Crystal  Space group  Case  Theory  Remark  Result
gaseous Co(SiCl3)(CO)2  -  name: dicarbonyl(trichlorosilyl)cobalt  ωB97M-V without VV10//ωB97X-D3(BJ)  a ground state's spin is unsure  dipole moment 4.61 D
La-doped tetragonal (P42/nmc) ZrO2 with La on 12.5% of cation sites and compensating vacancies on 3.12% of O sites  -  film constrained in plane to the (111) net of the polar phase, biaxially strained by -2%, own lowest-energy orientation, alloy modeled by one Zr28La4O62 SQS  r2SCAN+rVV10  not checked against measurements; the tetragonal cell is distorted, and is tetragonal only on average  ε∞ (mean) 4.98
polar orthorhombic (Pca21) HfO2 with Sc on 6.25% of the cation sites and compensating vacancies on 1.56% of the O sites  -  (001) film at -2% biaxial strain, one quasi-random Hf30Sc2O63 cell, single domain, axis 1 the long one and 3 along the polarization as counted from fluorite  r2SCAN  not checked against measurements  piezoelectric charge constant d33,f of a clamped film, perpendicular to the film plane -1.20 pm/V
CCHC(C)CHCCHC(a) → CHCCHC(C)CHC(a) + C(a) on the ruthenium (10-11) surface  -  -  rev-vdW-DF2  not checked against measurements  ΔE_rxn (species adsorbed separately) -0.20 eV
an N dangling bond (backed by two Si and one Ga) near the interface of Si3N4 on the polar faces of Al0.25Ga0.75N  -  1.1 Å into the amorphous Si3N4 from interface 1, the metal face, (0001), of Al0.25Ga0.75N against Si3N4, total charge 0, reaction: N-H + H′2 → N-H′ + HH′  RPBE  one path at one site in one model; an end point may not be fully relaxed; more than one step, with one saddle converged; not checked against measurements  transition state (TS) energy with the non-interacting neutral passivated defect and H2 gas molecule as the reference 3.79 eV
clean NiSi(010) surface (indexed in Pnma with b as the shortest axis)  -  N atom (bonded to 2 Si and 2 Ni of the surface) of reacted NF3 (split into N (on Ni and Si) and 3 × F (on Si)), surface concentration Γ = 0.89 nm⁻²  r2SCAN on r2SCAN+rVV10 geometries  the thin slab distorts; the surface is metastable, as it has a lower form; other products may be lower  N Bader charge (ground state) -1.89 e; net Bader charge of the core-ionized nitrogen atom, core-hole charge included -1.59 e; screening electrons gained by the adsorbate with the core hole (Bader count, which overstates charge transfer) 0.69
beta-Si3N4  P63/m, hexagonal  pair made of a nitrogen vacancy and titanium replacing silicon, charge -2, spin 1/2, on the N site with 3 Si at a mean 1.74 Å, about Cs symmetry, nucleus: Si with 4 N at 1.67 to 1.76 Å, 3.2 Å from the atom with the most spin, mean of 2 alike  r2SCAN on HSE06 geometries  the isotropic part lacks core polarization  isotropic hyperfine interaction with the ²⁹Si nucleus -5.56 MHz; anisotropic HF interaction constant b for ²⁹Si (defined by A∥ = a + 2b) -0.47 MHz
fluorinated (0001)-oriented alpha-phase Al2O3, fluorine areal density 10.2×10¹⁴ cm⁻²  -  top Al atom (originally bonded to 3 F and 3 O) carrying 2 hfac (the surface has 2 F fewer), rebuilt surface geometry, in-plane cell area 1.37 nm²  r2SCAN+rVV10  a state may be metastable; the starting site has a lower form; the surface has many rebuilt forms, and lower ones may exist  Al Bader charge 2.60 e; net Bader charge of all ligands -1.77 e; outward relaxation of the Al atom -0.11 Å; length of the shortest bond between Al and a surface atom 1.82 Å; number of bonds still linking the Al atom to the surface 3
amorphous In-Ga-Zn oxide (In:Ga:Zn = 3:1:2)  -  In atom (bonded to 5 O at 2.07 to 2.26 Å), defect-free, quenched sample 2  HSE06 on r2SCAN geometries  such values missed their lab check, which had only other elements; a learned potential made the glass  ¹¹⁵In C_Q 241 MHz
t-Hf0.5Zr0.5O2 (112) slab in vacuum (P42/nmc, 8 cation layers)  -  indexed using lattice parameters 3.6, 3.6 and 5.2 Å, alternating planes of hafnium and zirconium, uptake of 3 NH3 per 37 Å² cell on each face  r2SCAN+rVV10  not checked against measurements; it may have no barrier to the lower form; only metastable  γ_surf (mean of both faces, relative to the crystal and free NH3 at 0 K) 0.49 J/m^2; ΔE vs. bulk m-phase (P21/c) and free NH3 at 0 K 235.1 meV per cation; E_rel with respect to the lowest minimum located for this film 93 meV per cation
vacancy-compensated P21/c HfO2 with 12.5 cation% Y and 3.12% of the O sites empty (dopants filling adjacent cation layers in sequence, layer normal along c of the polar phase)  -  Hf28Y4O62 cell at its equilibrium lattice parameters  PBEsol  not checked against measurements  ε∞ (mean) 4.84
P21/c HfO2 with 6.25% of the cations replaced by Al, charge-balanced by O vacancies at 1.56% site concentration  -  film constrained in plane to the (111) net of the polar phase, biaxially strained by +3%, own lowest-energy orientation, alloy modeled by one Hf30Al2O63 SQS  LDA  not checked against measurements  average clamped static dielectric constant 19.4; out-of-plane static permittivity at fixed strain, long axis about 55° and twofold axis about 55° from the film normal, with the normal inside the obtuse monoclinic angle 18.0; ε∞ (mean) 5.00; smallest eigenvalue of the static εr tensor at zero strain change 15.7; intermediate principal clamped static permittivity ε^S 19.3; highest principal static k value at fixed strain 23.2